Calculated properties

formula & case & functional & remark & electronic free energy relative to AbA BcB stacking with 3×10¹³ electrons per cm² [meV per unit cell] \\
\hline
a bilayer of WSSe (Se-W-S from the bottom) on WSSe (S-W-Se from the bottom) midway between AbA BcB and AbA CaC stacking & sites lettered from the bottom, anions in capitals, doped by two symmetric gates, carriers at 300 K, atoms held fixed & rev-vdW-DF2 & not checked against measurements & 14.14 \\
R-type WS$_2$/MoS$_2$ heterobilayer (WS$_2$ on top) with AbA CaC stacking & notation starts at the bottom, capitals mark anions, common in-plane lattice imposed, charge added by symmetric dual gating, carriers thermalized at 300 K, structure kept fixed & r²SCAN+rVV10 & not checked against measurements & 0.22 \\